Computed values

| crystal | space group | system | method | remark | ionization potential [eV] |
|---|---|---|---|---|---|
| Na2Ni(SeO4)2·2H2O | No. 2 | (0 1 -2) face, H-terminated, with H, 2 O and Na beneath, from the bulk band edges | HSE06 | - | 8.01 |
| Sm2OS2 | No. 14 | (1 0 -2) face, S-terminated, with Sm beneath, from the bulk band edges | HSE06 | 4f levels left out | 6.06 |
| Al2Si4O12 | No. 2 | (0 0 1) face, terminated by 2 O, with O beneath, from the bulk band edges | r²SCAN+rVV10 | - | 7.50 |
| ZnB2O4 | C2/c | (100) surface, ending in B over 2 O, from the bulk band edges | r2SCAN | - | 7.01 |